DFT results

Q: What does r2SCAN+D4 give for PtTe in R-3m?
A: The spin polarisation of the current, negative for the minority spin is 0.00 %, the root-mean-square Fermi velocity is 6.49 10⁵ m/s, the plasma frequency along a is 5.35 eV, the plasma frequency along b is 5.35 eV, the plasma frequency along c is 2.94 eV and the lowest plasma frequency of any direction is 2.94 eV.

Task: estimate the DFT-r2SCAN result for LiAg2Sb in I4/mmm, #139.
Answer: spin polarisation of the current, negative for the minority spin 0.00 %, lowest plasma frequency of any direction 3.66 eV, highest plasma frequency of any direction 4.57 eV, resistivity times mean free path 24.5 10⁻¹⁶ Ω m², resistivity times mean free path, along the best axis 18.9 10⁻¹⁶ Ω m² and resistivity times mean free path, along the worst axis 28.8 10⁻¹⁶ Ω m²